formula	case	theory	remark	result
Ga vacancy near the interface between Al₂O₃ and In₀.₅Ga₀.₅As(110)	depth 5.0 Å into In₀.₅Ga₀.₅As from interface 1 (top In₀.₅Ga₀.₅As(110)/Al₂O₃ interface), bonded to 4 As	HSE	one site in one model; a metastable level; not converged with the cell's size; this method missed its lab check	transition level above valence band of In0.5Ga0.5As (-1/-2) 0.17 eV; transition level below conduction band of In0.5Ga0.5As (-1/-2) 0.35 eV; transition level above valence band of amorphous Al2O3 (-1/-2) 4.23 eV; transition level below conduction band of amorphous Al2O3 (-1/-2) 1.21 eV
vacant As site close to the coherent, pseudomorphic In₀.₅Ga₀.₅As/InP(001) interface	6.6 Å from interface 1 on the In₀.₅Ga₀.₅As side, at a site with 2 Ga and 2 In nearest neighbours	HISS	one site in one model; one charge is only metastable; the defect moves or rebonds away from this site; not converged with the cell's size; the same calculation in HSE06 missed its lab check	transition level above valence band of In0.5Ga0.5As (-1/-3) 1.27 eV; transition level above valence band of In0.5Ga0.5As (-2/-3) 1.13 eV